{"compound": "sodium metaantimonite", "space_group": "C2/c", "method": "r²SCAN", "hole mass (harmonic mean over directions) [m_e]": 0.941}
{"compound": "LiPbP", "space_group": "P4/nmm", "method": "mBEEF", "hole mass (harmonic mean over directions) [m_e]": 0.156}
{"compound": "BaSrNBr", "space_group": "R3m", "method": "vdW-DF2", "remark": "doubtful", "hole mass (harmonic mean over directions) [m_e]": 6.198}
{"compound": "LaGaF6", "space_group": "R-3", "method": "MGGAC", "remark": "doubtful", "hole mass (harmonic mean over directions) [m_e]": 7.933}
{"compound": "NaPbSeCl", "space_group": "R3m", "method": "r²SCAN", "hole mass (harmonic mean over directions) [m_e]": 0.901}
{"compound": "BaMg2S3", "space_group": "Immm", "method": "r²SCAN", "hole mass (harmonic mean over directions) [m_e]": 0.541}
{"compound": "NaAlSnSe4", "space_group": "I-4", "method": "PBEsol", "remark": "doubtful", "hole mass (harmonic mean over directions) [m_e]": 1.541}
{"compound": "Ba2CuO2F", "space_group": "R-3m", "method": "TASK", "remark": "doubtful", "hole mass (harmonic mean over directions) [m_e]": 7.128}
{"compound": "KAg3Se2", "space_group": "P-3m1", "method": "r²SCAN", "hole mass (harmonic mean over directions) [m_e]": 0.567}
{"compound": "Ca2Mg4Te5S", "space_group": "C2/m", "method": "PBEsol", "hole mass (harmonic mean over directions) [m_e]": 0.327, "shear modulus (Hill average) [GPa]": 28.79, "Young's modulus (Hill average) [GPa]": 72.16, "highest zone-centre vibration of the computed cell [cm⁻¹]": 286.8, "energy of mixing from CaMg2S3 and CaMg2Te3 in the P-3m1 structure [meV/atom]": 49.59, "Poisson's ratio (Hill average)": 0.253}
{"compound": "Na2LiRhCl6", "space_group": "R3", "method": "r²SCAN", "remark": "doubtful", "hole mass (harmonic mean over directions) [m_e]": 3.907}
{"compound": "CaGa2Sb2O7", "space_group": "R32", "method": "OFR2", "remark": "doubtful", "hole mass (harmonic mean over directions) [m_e]": 2.500}
{"compound": "CsGaTe2", "space_group": "P42/m", "method": "PBEsol", "hole mass (harmonic mean over directions) [m_e]": 1.734, "shear modulus (Hill average) [GPa]": 3.03, "Young's modulus (Hill average) [GPa]": 7.90, "energy relative to the C2/c structure [meV/atom]": 43.77, "Poisson's ratio (Hill average)": 0.302}
{"compound": "BaSr3AsSbBr2", "space_group": "Pm", "method": "r²SCAN", "remark": "doubtful", "hole mass (harmonic mean over directions) [m_e]": 0.651}
{"compound": "CaSn5Te6", "space_group": "C2/m", "method": "WC", "hole mass (harmonic mean over directions) [m_e]": 0.108}
{"compound": "NaK2I3", "space_group": "P-3m1", "method": "optB88-vdW", "hole mass (harmonic mean over directions) [m_e]": 0.986}